Calculated properties

ordered SrBr1.6Cl0.4 (space group P4/n) by r²SCAN+rVV10 -> centroid of the Sr-projected phonon DOS 106 cm⁻¹, centroid of the Br-projected phonon DOS 96 cm⁻¹, centroid of the Cl-projected phonon DOS 166 cm⁻¹